## silver hafnium niobium oxide (AgHfNbO₅) [C2/c]
DFT-HSE06 results
calculated lowest direct band-gap energy E_dir: 4.027 eV

## AgTaCl6 [R-3], +1.5% biaxial strain in the (0001) plane
DFT-PBEsol results
lowest zone-center optical phonon frequency (negative if imaginary): 43.59 1/cm

## calcium germanide (CaGe) [Cmcm]
DFT-HSE06 results
calculated band gap E_g: 0.00 eV

## CaZnPb intermetallic [P6₃mc], pressurized to 0.5 GPa
DFT-r2SCAN results
calculated band gap E_g: 0.00 eV

## calcium indium gallium nitride (Ca₂InGaN₂) [P4mm], pressurized to 3 GPa
DFT-r2SCAN results
volume strain ε_V: -3.422 %

## Zr₄LiCu intermetallic [Cmmm]
MACE-MPA-0 (machine-learned potential) results
volume: 19.9 Å^3/atom

## Zr₂N₂O [I4/mmm]
WC results
lowest zone-center optical phonon frequency (negative if imaginary): 157.1 1/cm

## lanthanum zinc silicide (LaZnSi) [Pmmm]
PET-MAD-S 1.6 (machine-learned potential) results
remark: without LO-TO splitting
top zone-centre optical mode: 353 1/cm

## L12 VPd₃, uniaxial [111] strain of +2.25%, laterally clamped
DFT-PBEsol results
remark: not the ground state; doubtful
strain energy: 8.036 meV atom⁻¹

## MnGaSn intermetallic [I4mm], +0.5% (001) biaxial strain
HISS results
net magnetic moment μ: 0.00 Bohr magnetons per atom

## MgZnSSe [R3m], pressurized to 0.5 GPa
DFT-HSE06 results
calculated lowest direct band-gap energy E_dir: 2.770 eV

## calcium iron silicide (CaFe₂Si₂) [I4/mmm], under uniaxial strain of -2% in the [100] direction
HSE12 results
remark: doubtful
strain energy: 2.785 meV atom⁻¹
uniaxial stress (tension positive): -2.517 GPa

## Ir₄Pt₂NiRhAl₄ [I4mm]
DFT-PBEsol results
compression modulus: 246 GPa

## BS [P3̄m1], at the lattice parameters of BSe
HSE06+D3 results
calculated lowest direct band-gap energy E_dir: 3.711 eV

## Ti3Pd2Zn [P4mm]
DFT-r2SCAN results
orientationally averaged ρλ figure of merit: 14.62 10⁻¹⁶ Ω m²
ρλ figure of merit for basal-plane transport: 12.59 10⁻¹⁶ Ω m²
(ρλ)_c: 21.57 10⁻¹⁶ Ω m²

## Ni3SnN [Pm-3m], -1.5% biaxial strain in the (111) plane
MACE-MPA-0 (machine-learned potential) results
lowest zone-center optical phonon frequency (negative if imaginary): -29.15 1/cm

## infinite-layer SrCuO₂ [P4/mmm]
DFT-PBEsol results
C13: 48.09 GPa
C33: 175.2 GPa
C44: 54.58 GPa
Poisson's ratio from the Hill-averaged bulk and shear moduli: 0.255
v_L (polycrystal): 6.118 km s⁻¹
aggregate shear-wave velocity V_S: 3.508 km s⁻¹

## CsBaBr3 [Pnma]
DFT-PBEsol results
compression modulus: 15 GPa

## magnesium cadmium zinc telluride (MgCdZnTe₃) [Cm]
PET-OMAD-S (machine-learned potential) results
compression modulus: 40 GPa

## ordered AlSb₀.₅As₀.₅ [P4/mmm]
DFT-PBEsol results
compression modulus: 75 GPa

## CsKH₂I₄ [I422]
vdW-DF-cx results
compression modulus: 11 GPa

## PdNiGe [P4/nmm]
SevenNet-0 (machine-learned potential) results
volume: 13.9 Å^3/atom

## gallium antimonide (Ga₂Sb) [P6₃/mmc], under uniaxial strain of +1.2% in the [0001] direction
SCAN results
remark: doubtful
strain energy: 1.636 meV atom⁻¹

## potassium cadmium telluride (K₂CdTe₂) [Ibam]
DFT-PBEsol results
directionally averaged hole effective mass (harmonic mean): 0.667 m_0
Hill-averaged shear modulus G_H: 6.37 GPa
E_Hill: 16.99 GPa
Poisson's ratio from the Hill-averaged bulk and shear moduli: 0.335
v_L (polycrystal): 2.541 km s⁻¹